Computed values

PBEsol gives B₄P₂AsSb [#25] (remark: doubtful) a mean electronic relative permittivity of 10.41, a mean lattice thermal conductivity at 300 K of 176.6 W/(m K), a mean lattice thermal conductivity at 300 K with a single isotope of each element of 209.3 W/(m K) and a long-wavelength refractive index (mean over directions) of 3.227.

LDA predicts that PdPt₅Ag₂ [#71] (+1.6% uniaxial strain along [001], other dimensions held) has a density of states within about 0.2 eV of the Fermi level of 0.996 states/eV per atom.

B3LYP gives SnSi2 [I-4m2] (-2% biaxial strain in the (001) plane) a calculated band gap of 1.45 eV.

PBEsol gives LiAgAsCl6 [C2] a volume of 24.9 Å³/atom.

When C (Fd-3m) is measured, the bulk modulus is 460 GPa (diamond). PBEsol gives C [Fd-3m] a bulk modulus of 451 GPa.

r2SCAN predicts that Nb₄B₂SnTe [#187] (-1.2% uniaxial strain along [11-20]) has a volume of 16.6 Å³/atom.

HSE06 predicts that RbTlPb₂Cl₆ [#146] has a calculated band gap of 3.71 eV.

WC gives TaGa₂Al [#119] a density of states within about 0.2 eV of the Fermi level of 0.159 states/eV per atom and a mean Fermi velocity of 3.840 10⁵ m/s.

rVV10 gives LiSe₈ [#2] a volume of 26.6 Å³/atom.

HISS+SOC gives ordered Ti₀.₂₅Zr₀.₇₅S₀.₂₅Se₁.₇₅ [#156] a calculated band gap of 0.84 eV.

DD-RSH-CAM gives ordered CsCuClI₀.₅Br₀.₅ [#38] (+3% uniaxial strain along [001]) a calculated band gap of 5.19 eV.

HSE06 predicts that ZrRhNiZn [#216] has a lowest optical phonon at the zone centre (negative if imaginary) of 144.4 cm⁻¹.

MACE-MPA-0 (machine-learned potential) gives Y₂AgO₂ [#139] a volume of 18.7 Å³/atom.

PBEsol gives ordered GaP₀.₂₅As₀.₂₅Sb₀.₅ [#160] (at 3 GPa) a density of states within about 0.2 eV of the Fermi level of 0.031 states/eV per atom.

PBEsol predicts that Rb₄HI₃ [#65] (remark: doubtful) has a hole mass (harmonic mean over directions) of 6.744 m_e.

PBEsol predicts that Ca₃Ga₃Ge₂SbO₁₄ [#150] has a calculated smallest direct gap of 3.278 eV.